DFT results

HSE06 predicts that Ag₂Cs₄PAs (space group Amm2) (+1.6% isotropic strain within the (100) plane) has a calculated direct band gap of 1.673 eV, a strain energy per atom of 1.648 meV/atom and an avg. in-plane stress (+ = tension) of 0.446 GPa.